DFT results

Formula; Space group; Functional; VB1–VB2 splitting [eV]
monoclinic BaGa4O7; C2/c, no. 15; DFT (r2SCAN); 0.59
triclinic C26H30N8O6S2; P-1, no. 2; r²SCAN+rVV10; 0.01
monoclinic C6H18N2O6P2; P21/c, no. 14; r²SCAN+rVV10; 0.00
rhombohedral Tl2InGaBr6; R-3, no. 148; r²SCAN+rVV10; 1.06
Cs2RbBi2Br9; P321; r²SCAN+rVV10; 0.45
ErBe3P3; R-3; DFT (r2SCAN); 0.00
BaAg2SnTeS3; P1; r²SCAN+rVV10; 1.39
orthorhombic SrScF5; Immm, no. 71; DFT (r2SCAN); 0.00
triclinic C6H7CdI2NO; P-1, no. 2; r²SCAN+rVV10; 0.11
tetragonal Rb2SCl4; I4/mmm, no. 139; r²SCAN+rVV10; 0.75
triclinic Cs7Ca4(N3)15; P-1, no. 2; DFT (r2SCAN); 0.03
triclinic C9H8INO2S; P-1, no. 2; r²SCAN+rVV10; 0.11
tetragonal AuGaSe2; P42/m, no. 84; r²SCAN+rVV10; 0.41
rhombohedral Sc2CBr2; R-3m, no. 166; r²SCAN+rVV10; 0.00
skutterudite IrP3; Im-3, no. 204; DFT (r2SCAN); 1.67
triclinic C13H21NO2; P-1, no. 2; r²SCAN+rVV10; 0.03
K3LuGe2O7; P63/mmc; DFT (r2SCAN); 0.00
rhombohedral Li16Ta2ON8; R-3, no. 148; DFT (r2SCAN); 0.00
Ba2Ac2S5; Cmce; r²SCAN+rVV10; 0.00
SrAgScSe3; P21/m; DFT (r2SCAN); 0.27
orthorhombic Ga2O3; Cmc21, no. 36; DFT (r2SCAN); 0.00
Bi3Zn2Ta3O14; R-3m; DFT (r2SCAN); 0.00
monoclinic C16H10F4O2S2; C2/c, no. 15; r²SCAN+rVV10; 0.00
orthorhombic InSiAs; Imm2, no. 44; r²SCAN+rVV10; 0.17